Computed values

cubic barium titanate, ε_[001] = +1%, uniaxial
functional: HSE06
calculated bandgap energy: 3.17 eV
experiment: unstrained BaTiO3 (Pm-3m): band gap 3.41 eV (thermal gap from high-temperature equilibrium conductivity (above 600 C), conductivity minimum vs PO2)

CdGeMgO₆Sn in R3, ε_[11̄00] = +2%, uniaxial
functional: HSE06@PBE
calculated bandgap energy: 3.10 eV